First-principles data

DFT-HSE06 predicts that the gallium-gallium pair (Ga_{Si}–Ga_{Si}) in 4H-carborundum (space group P6_3mc) (lowest-energy configuration for each charge state) (remark: the pair may not be bound; not checked against measurements) has a relaxation volume (charge -2, Fermi level at the valence band top) of 9.5 Å³, a relaxation volume (charge -2, Fermi level at the conduction band bottom) of 8.7 Å³, a slope of the formation energy with tensile biaxial strain in the (001) plane (charge -2, Fermi level at the valence band top) of -183 meV/%, a slope of the formation energy with tensile strain under uniaxial stress along [100] (charge -2, Fermi level at the valence band top, minimum over orientations) of -74 meV/% and a slope of the formation energy with tensile strain under uniaxial stress along [100] (charge -2, Fermi level at the valence band top, maximum over orientations) of -68 meV/%.